First-principles data

| Compound | Case | Theory | Remark | net Ir loading per cycle at T = 100 °C [atoms/nm²] |
|---|---|---|---|---|
| thermal ALD of Ir on Ir(111) from Ir(CH2CHCH2)3, then N2O | doses: 10 Pa for 2 s then 100 Pa for 10 s, with 5 s purges | a mean-field microkinetic model on r2SCAN+rVV10//rev-vdW-DF2 (worse than guessing on published processes) | this model missed its lab check; the precursor already loosens a ligand as it lands; the model has no sink for the precursor's carbon, so any that stays limits growth; no growth of Ir, with solid C favoured; that may be false, as this functional puts deposition too far uphill; not yet steady | 0.012 |